Computed values

Within DFT (r2SCAN), an O atom (bonded to 2 In, 1 Ga and 1 Zn; 3.16 Å from the defect) at interstitial H (charge -1; as H on metal; nearest metals In at 1.9 Å, Zn at 1.9 Å, Zn at 2.5 Å, In at 3.2 Å and In at 3.3 Å) in a-InGaZnO4 (cooling rate 3 K/ps) (remark: not checked against measurements; a learned potential made the glass; usually not the lowest form at this charge; includes a lasting rearrangement of the glass; without the cell's charged background, about 0.2 eV higher per unit of positive charge; with the core hole its sign may differ) is found to have an initial-state O 1s binding-energy shift (relative to its element's mean in the defect-free film) of 0.21 eV and an initial-state O 1s binding-energy shift (relative to the same atom without the defect) of -0.01 eV.